Calculated properties

The band of the bend of OH bonded to Ga (one mode per cell) at the reacting site after the step O-Si(SiCl3)Cl2* + H2O → O-Si(SiCl3)Cl(OH)* + HCl (earlier: Si2Cl6 binds at O-H and loses Cl as HCl; SiCl3 = trichlorosilyl) on amorphous InGaZnO₄ with 6.9 OH/nm² (1.2 nm² supercell) was studied in r2SCAN+rVV10 (remark: such values missed their lab check in r2SCAN+rVV10; one small patch, and a learned potential made the glass; the product may have lower forms), where its ν̃_harm equals 859 cm⁻¹ and its ω_harm (D in place of H) equals 659 cm⁻¹.
Within rev-vdW-DF2//r2SCAN+rVV10, the etch step (*NH)Si(CH3)3 + HF(g) + H2O(g) → *NH2 + H2O(g) + SiF(CH3)3(g) (HF breaking the last Si-N back bond, with H2O as the proton's relay) on low-cristobalite SiO₂(101) carrying 4.9 single silanol (≡Si–OH) sites per nm² (1.63 nm² supercell) (remark: r2SCAN+rVV10 missed its lab check on barriers) is found to have an activation barrier relative to the adsorbed reactants of 0.88 eV, an E(TS) − E(separated reactants) of -0.64 eV and a backward activation energy Ea,b (adsorbed products as reference) of 0.88 eV.
Within rev-vdW-DF2, the band of the O-H stretch of weakly hydrogen-bonded OH bonded to two Al (the higher in wavenumber of 2 such; 2 modes per cell) at the reacting site after the step Ru(chd)(CO)3 → Ru(chd)(CO)2* + CO (chd = 1,3-cyclohexadiene) on hydroxylated α-Al2O3(0001), with 15.3 bridging OH per nm² (1.4 nm² cell) (remark: such values missed their lab check in r2SCAN+rVV10; the product may have lower forms) is found to have an intensity-weighted average harmonic wavenumber of 3724 cm⁻¹.
Within r2SCAN+rVV10, the reaction Si-H + H2S → Si-SH + H2 of one molecule with one Si-H bond in hydrogenated amorphous silicon, with 10% H (modelled as H12Si108) (at one 1.5 Å bond picked as typical, with the attacked Si bonded to 1 H and 3 Si, and the leaving H to 1 Si) (remark: a learned potential made the glass; some cells of the glass have a lower form) is found to have a ΔZPE‡ relative to the separated gas molecule and glass host of -0.01 eV and a ZPE-corrected minus uncorrected reaction energy (relative to the free gas and the empty glass, by-product released to the gas phase) of -0.07 eV.
the C interstitial near the SiO₂/4H-SiC(112̄0) interface (1.3 Å into the amorphous SiO2 from interface 2, bonded to 1 C + 1 H + 1 O + 1 Si at charge +2, bonded to 1 O + 2 Si at charge -2, Fermi level at the VBM of 4H-SiC, against graphite) was studied in HISS (remark: one site in one model; the defect moves or rebonds away from this site; not checked against measurements), where its formation energy, charge state +2 equals 0.96 eV, its formation energy, charge state +1 equals 2.54 eV and its formation energy, charge state 0 equals 3.09 eV.
Within DFT (LDA), rutile TiO2 with 1 Ce for Ti in 16 formula units (stress-free, space group Fmm2, the ideal rutile cell's axes a ≤ b, single domain at 0 K and fixed strain) (remark: the same calculation in r2SCAN+rVV10 missed its lab check; the rutile cell can't hold a distortion that may lower it; a very soft mode makes the permittivity uncertain along one axis; functionals disagree over twofold along one direction; functionals disagree on how polar it is; the cell is polar, so this may be a frozen ferroelectric's response; its symmetry isn't settled; undoped rutile TiO2 comes out much too soft) is found to have a lowest principal value of the static dielectric constant κ of 252, an intermediate principal value of the static permittivity tensor of 2830 and a lower bound on the highest principal static permittivity of 1800.
Within r2SCAN+rVV10, Pca2₁ HfO₂ with Y on 9.38% and V on 9.38% of the cation sites (unstressed, disorder represented by a single Hf₂₆Y₃V₃O₆₄ quasirandom cell) (remark: the cell is held, and may deform if free; linear only in small fields; functionals disagree widely) is found to have a mean static relative permittivity at constant strain of 46.5, a low-frequency dielectric constant along [100], the long axis, at constant strain of 40.9, a κ along b (static, fixed strain) of 42.5 and a static relative permittivity εr along the polar c-axis at constant strain of 56.2.
Within PBEsol on HSE06 geometries, Al on the Si site next to a C-site vacancy in 3C-CSi (3C polytype, charge 0, spin 1/2, about Cs symmetry, nucleus: Si with 4 C at 1.87 to 1.89 Å, 3.02 Å from the atom with the most spin, mean of 2 alike) (remark: another electronic state than HSE06's) is found to have an atomic spin population (Voronoi partitioning) of 0.007 electrons.
Within LAK on r2SCAN geometries, an O atom (bonded to 4 Zn; 3.73 Å from the defect) at interstitial H (charge -1; as a hydroxyl; nearest metals Zn at 2.5 Å, Zn at 2.5 Å, Zn at 2.5 Å, Zn at 2.6 Å and Zn at 3.1 Å) in amorphous indium zinc oxide with an atomic In:Zn ratio of 1:5 (remark: such values missed their lab check; a learned potential made the glass; it may ionize in a larger cell; metals trap two of the electrons, and in HSE06 such forms are almost never as stable as charge +1) is found to have a nuclear quadrupole coupling constant C_Q of ¹⁷O of 2.96 MHz.
Within PBE0-D3(BJ)//ωB97X-D3(BJ), the gas-phase dissociative electron attachment e⁻ + Se(OH)(OtBu) → Se(OtBu) + OH⁻ (remark: not checked against measurements) is found to have a thermodynamic threshold (T = 0 K) of 1.20 eV.
an As dangling bond (backed by one Al, one Ga and one In) with added OH near the interface of Al2O3 on As-terminated In0.5Ga0.5As(001) (at a depth of 1.1 Å in In₀.₅Ga₀.₅As, measured from interface 1 between its upper As-terminated (001) face and Al₂O₃) was studied in hybrid DFT (HSE06) (remark: one site in one model; the site was built around H, so may be tight; a lower structure may be missing; the passivant doesn't stay bonded at the defect; the defect moves or rebonds away from this site; not checked against measurements), where its Eb (positive if bound) relative to an isolated OH radical at fixed charge 0 equals 4.07 eV, its energy released on binding a free OH radical, EF at the VBM of In₀.₅Ga₀.₅As equals 3.51 eV, its Eb relative to an isolated OH radical (positive if bound), EF at midgap of In₀.₅Ga₀.₅As equals 3.77 eV and its Eb (positive = bound) vs. free OH radical, EF = E_CBM of In₀.₅Ga₀.₅As equals 4.03 eV.
Within ωB97M-V/SMD//B3LYP-D4, In–N bond cleavage in [In(OH)₃–NH₂]⁻ (a cluster model of InN in alkaline solution) by aqueous HF₂⁻ (3 additional explicit waters, etchant concentration 1 mol/L, via initial coordination of the entering group to the metal) (remark: this method missed its lab check; continuum solvation is poor at so high a charge; includes the metal's uptake of water; the metal may hold too few waters) is found to have a relative free energy ΔG of IM1 at 25 °C (bond still intact, new ligand other than water at the metal centre, separated reactants taken as zero) of -70.8 kJ/mol.
the Zr(CH₃O)(CH₃)* → Zr(CH₃O)* + CH₃* step on the Si-terminated ZrSi₂(021) slab (bulk axes ordered c < a < b) was studied in rev-vdW-DF2 (remark: this method puts whole depositions too far uphill), where its ΔE_rxn (species adsorbed separately) equals -0.77 eV.
The etch step (*Si)2(*SiH)Si• + HF(g) → (*Si)2(*SiH)SiF + H(g) (the dangling bond taking F from HF) on (2×1)-reconstructed Si(100) surface with each dimer atom capped by a single H (1.18 nm² supercell) was studied in r2SCAN+rVV10, where its ΔZPE of reaction (isolated reactants to isolated products) equals -0.18 eV.
hydrolytic cleavage of the silicon–oxygen bond of the SiO₂ model compound SiF₃-OSiH₃ by H₃O⁺ in aqueous acid (microsolvated by 2 extra waters, 1 mol/L etchant, associative route) was studied in PBE0-D3(BJ)/SMD//B3LYP-D4 (remark: this method missed its lab check; in ωB97M-V/SMD it lies below a neighboring minimum, so is no barrier from that side; probably too high, as the hydronium must stay beside the bond), where its free energy of the third transition state (Si-O bond breaking) with respect to the isolated reactants at 25 °C equals 66.2 kJ/mol.
adsorbed Al(CH₃)₂I splitting into adsorbed Al(CH₃)I and CH₃ on the η2-CuAl(001) slab (Al/Cu-terminated, axes b < c < a) was studied in harmonic transition-state theory on rev-vdW-DF2 (remark: this method missed its lab check on barriers), where its lg(k_fwd/s⁻¹) at 200 °C equals 10.9, its lg(k_fwd/s⁻¹) at 300 °C equals 11.3, its lg(k_fwd/s⁻¹) at 400 °C equals 11.5, its log₁₀(k_−1/s⁻¹), reverse step, per site with θ = 1 for each reacting adsorbate, T = 300 °C equals 9.4 and its log10 of the reaction probability per gas-surface collision at 300 °C equals 0.0.
Within DFT (r2SCAN), the cadmium sulfide CdS [F4̄3m] ([110] tensile deformation with full transverse and shear relaxation) is found to have a shortest Cd–S bond length at peak stress among bonds present in the unstrained crystal of 2.54 angstrom and a maximum Cd–S bond length at peak stress (bonds as defined in the unstrained crystal) of 2.64 angstrom.
SiHI₂ on Si-terminated NiSi₂(111) with a preadsorbed CH₂CHCH₂ density of 5.2 × 10¹⁴ cm⁻² (1.15 nm² surface supercell) was studied in optB88-vdW//rev-vdW-DF2 (remark: the same calculation in rev-vdW-DF2 missed its lab check on clean surfaces; the layer rearranges into a higher form than its reference, and a lower one may exist; the layer has a lower arrangement that the search missed; the search may have missed a lower arrangement of the layer), where its formation energy relative to HI(g), SiH₄(g) and H₂(g) equals -1.20 eV and its change in adsorption energy relative to the clean surface (positive = weaker binding) equals 1.38 eV.
An O atom (bonded to 1 In, 1 Ga and 2 Zn; 3.78 Å from the defect) at two interstitial H from a split H2 (charge 0; as one H on metal and a hydroxyl; the metals nearest to either H are Zn at 1.7 Å, Zn at 1.8 Å, Zn at 2.2 Å, In at 2.6 Å and In at 2.8 Å) in amorphous In-Ga-Zn-O (In:Ga:Zn = 2:1:3) was studied in HSE06 on r2SCAN geometries (remark: such values missed their lab check; a learned potential made the glass), where its nuclear quadrupole coupling constant C_Q of ¹⁷O equals -3.27 MHz.
Within RPBE, diffusion of the interstitial F along the coincidence interface of tetragonal MoSi2(110) with Ta-terminated WC-type TaN(0001) (4:9 surface unit cells, twist angle 0.1°, in-plane strain in TaN of 2.8% and 2.5%) (remark: the same calculation in r2SCAN missed its lab check; an idealized interface) is found to have a segregation energy relative to the same defect in bulk MoSi₂ (negative = favourable) of -3.64 eV.
Within LC-ωPBE-D3(BJ)/SMD//B3LYP-D4 with no outer waters, the aqueous conversion of [Sn(H2PO4)2(H2O)] (distorted trigonal pyramidal, singlet, ligand bound by 2 phosphoryl O, protonated at phosphoryl O ×4) to [Sn(H2PO4)2(H2O)2] (seesaw, singlet, ligand bound by 2 phosphoryl O, protonated at phosphoryl O ×4) (balanced by liquid water; ligand, in any protonation state: phosphate) (remark: not checked against measurements) is found to have a standard ΔG at 25 °C of 12.9 kJ/mol.
Within ωB97M-V//ωB97X-D3(BJ), gaseous MoCl5(thf)⁻ (triplet, anion of: pentachloro(tetrahydrofuran)molybdenum) (remark: the singlet is spin-contaminated, so the true gap is probably about twice this) is found to have a singlet–triplet electronic energy gap (ES − ET) of 0.35 eV.
Within ωB97M-V/C-PCM//B3LYP-D4, Si-N cleavage by aqueous HO₂⁻ (O-O bond preserved) in a Si(CH₃)(NH₂)₂-NHSiH₃ cluster representing SiCN (microsolvated by 3 extra waters, 1 mol/L etchant, associative route) (remark: this method missed its lab check; the change with temperature is unreliable; ωB97M-V's Si-N barriers are far below those from measured etch rates) is found to have a log10(k_Eyring/s⁻¹) per bond at 80 °C with 1 mol/L etchant of 0.5.
Within r2SCAN+rVV10, a surface W atom (bonded to O and 10 W, and to S of the adsorbate; 1.1 Å below the adsorbate-free surface's top heavy atom) beside the adsorbed product of the step H2S → SH* + H* (H2S dissociates at a bond to H) on 0.5 ML O(3-fold hollow)/W(110)-(2×1) (surface coverage 0.88 nm⁻²) (remark: the product may have lower forms) is found to have a bond length d(W-O) of 2.12 angstrom, a minimum W–W bond length of 2.64 angstrom, a longest W-W bond distance of 3.22 angstrom and a tungsten–sulfur bond distance to the adsorbate of 2.48 angstrom.